Simulation summary

PBE+D3(BJ) gives BiSbSe3 [C2/m, monoclinic] a mean radius of the first coordination shell around the selenium site of 2.904 Å.

GGA-PBE gives BeCd2HgSe4 [Pm, monoclinic] a mean radius of the first coordination shell around the selenium site of 2.528 Å.

GGA-PBE predicts that SnGeBi2Sb2Se8 [P2] has a mean radius of the first coordination shell around the selenium site of 2.941 Å.

GGA-PBE gives Hg2ZnSe3 [C2, monoclinic] a mean radius of the first coordination shell around the selenium site of 2.524 Å.